{"compound": "Ag-Cu-In compound AgCuIn", "space_group": "P-6m2, no. 187", "system": "under 3 GPa", "method": "PET-MAD-S 1.6 (machine-learned potential)", "average volume per atom [Å³ per atom]": 17}
{"compound": "sodium zinc arsenide NaZnAs", "space_group": "P63/mmc, no. 194", "method": "r2SCANh", "calculated smallest valence-to-conduction band gap at the same k-point [eV]": 1.431}
{"compound": "perovskite-type Mn4C", "space_group": "Pm-3m, no. 221", "method": "DFT-PBEsol", "remark": "doubtful", "longitudinal wave speed c_L in a polycrystal [km s⁻¹]": 7.729, "speed of sound (shear waves, polycrystal) [km s⁻¹]": 4.691, "Debye temperature (elastic) [K]": 709.3}
{"compound": "Y-Ti-Hf-Ir compound Y2TiHf3Ir6", "space_group": "Immm, no. 71", "method": "MACE-MPA-0 (machine-learned potential)", "shear modulus (VRH average) [GPa]": 36.69, "polycrystalline Young's modulus (Hill) [GPa]": 102.2, "Voigt-Reuss-Hill Poisson ratio ν_VRH": 0.392, "longitudinal wave speed c_L in a polycrystal [km s⁻¹]": 3.755, "speed of sound (shear waves, polycrystal) [km s⁻¹]": 1.580, "Debye temperature (elastic) [K]": 202.9}
{"compound": "KB2BiO6", "space_group": "R-3, no. 148", "method": "optB88-vdW", "bulk modulus B_0 [GPa]": 55}
{"compound": "skippenite (Bi2Se2Te)", "space_group": "R-3m", "system": "+3.6% uniaxial strain along [0001]", "method": "rev-vdW-DF2", "remark": "doubtful: two programs disagree under rev-vdW-DF2", "hole effective mass m_h* harmonically averaged over directions [m0]": 0.281}
{"compound": "silver gold antimonide Ag2AuSb4", "space_group": "C2/m, no. 12", "system": "biaxial ε_∥ = -0.5%, (001) plane", "method": "hybrid DFT (HSE06)", "calculated E_gap [eV]": 0.0}
{"compound": "Sr2Mo2NO5", "space_group": "P4/mmm", "method": "DFT-PBEsol", "remark": "without LO-TO splitting", "ω_max(Γ) [cm-1]": 740}
{"compound": "tantalum osmium silver oxide TaOsAgO6", "space_group": "P312, no. 149", "method": "DFT (r2SCAN)", "density of states within about 0.2 eV of the Fermi energy [states/eV per atom]": 0.242, "spin polarization around the Fermi energy [%]": 99.81, "max. atomic spin moment m_s [Bohr magnetons]": 1.597}
{"compound": "Fe-Co-Pt compound FeCo4Pt", "space_group": "P6/mmm, no. 191", "system": "+1.5% shear, axes [0001] and [11-20]", "method": "hybrid DFT (HSE06)", "calculated E_gap [eV]": 0.0}
{"compound": "magnesium copper indium selenide Mg2CuInSe4", "space_group": "P1, no. 1", "system": "P1 chemical order, 54% hetero-pairs", "method": "DFT (r2SCAN)", "ρ [g cm⁻³]": 4.430, "mean nearest-neighbor separation [Å]": 2.496, "unit-cell parameter a [Å]": 7.971, "cell parameter along the b axis [Å]": 7.974, "lattice parameter c [Å]": 8.299}
{"compound": "cobalt gallium boride Co3Ga2B2", "space_group": "Cmmm, no. 65", "method": "hybrid DFT (HSE06)", "average volume per atom [Å³ per atom]": 10}
{"compound": "RuF2Cl2", "space_group": "Cmmm, no. 65", "method": "rVV10", "remark": "not the ground state; doubtful", "hole effective mass m_h* harmonically averaged over directions [m0]": 1.632}
{"compound": "aluminum zirconium oxide Al2ZrO5", "space_group": "Cmcm, no. 63", "method": "MACE-MPA-0 (machine-learned potential)", "average volume per atom [Å³ per atom]": 12}
{"compound": "Ga2P2SnO8", "space_group": "P-3, no. 147", "method": "r2SCAN+rVV10", "average volume per atom [Å³ per atom]": 15}
{"compound": "niobium molybdenum chromium nitride NbMo2CrN4", "space_group": "P3m1, no. 156", "system": "P3m1 chemical order, 9% hetero-pairs", "method": "LAK", "density of states within about 0.4 eV of the Fermi energy [states/eV per atom]": 0.547}
{"compound": "CdGe4Se5", "space_group": "I4/mmm, no. 139", "method": "DFT (r2SCAN)", "remark": "doubtful: so small a gap may close between the k-points", "calculated E_gap [eV]": 0.0}
{"compound": "zinc indium gallium germanide Zn2In2GaGe", "space_group": "P-1, no. 2", "system": "P-1 chemical order, 67% hetero-pairs", "method": "SOGGA", "remark": "doubtful: it includes the strain energy of another functional's geometry", "total energy with respect to the P1-ordered phase [meV per atom]": 3.798}
{"compound": "Al", "space_group": "Pm-3n, no. 223", "method": "DFT-PBEsol", "remark": "doubtful", "density of states within about 0.2 eV of the Fermi energy [states/eV per atom]": 0.370}
{"compound": "Zr2N2BrI", "space_group": "Pmm2, no. 25", "method": "rev-vdW-DF2", "wavenumber of the lowest-lying optical phonon at the Brillouin zone centre (negative if imaginary) [cm-1]": 42.65}
{"compound": "Cu2B2S3Se", "space_group": "Pc, no. 7", "method": "DFT (r2SCAN)", "minimum first-shell distance around S [Å]": 1.930, "distance from S to its farthest first-shell neighbor [Å]": 1.980}
{"compound": "CuAl2-type FeSn2", "system": "+3% shear, axes [100] and [001]", "method": "DFT (r2SCAN)", "magnetic moment [μB/atom]": 0.6}
{"compound": "beryllium cadmium sulfide BeCd4S5", "space_group": "I-4, no. 82", "system": "biaxial ε_∥ = +0.75%, (001) plane", "method": "hybrid DFT (HSE06)", "unit-cell parameter a [Å]": 9.002, "lattice parameter c [Å]": 5.638, "ρ [g cm⁻³]": 4.500, "mean nearest-neighbor separation [Å]": 2.337, "minimum first-shell distance around Be [Å]": 2.140, "distance from Be to its farthest first-shell neighbor [Å]": 2.140}
{"compound": "mercury zinc sulfide Hg3Zn2S5", "space_group": "I-4m2, no. 119", "method": "MACE-MPA-0 (machine-learned potential)", "bulk modulus B_0 [GPa]": 55}